According to GGA-PBE, Mg$_2$GeO$_4$ (space group P$\bar{3}$m1, trigonal) (-0.5% biaxial strain in the (0001) plane) (remark: doubtful) has a hole mass (harmonic mean over directions) of 5.001 m_e.